Simulation summary

[r2SCAN meta-GGA] diffusion of the interstitial O along the coincidence interface of NiAl(110) with O-terminated α-quartz SiO2(0001), matched at 15:8 surface cells, rotated by 30°, SiO2 strained by 2.9% and 0.8% (remark: this method missed its lab check; an idealized interface; some host atoms leave their sites in the lowest form): E_segr vs the same defect in bulk NiAl (<0 = bound) = -3.38 eV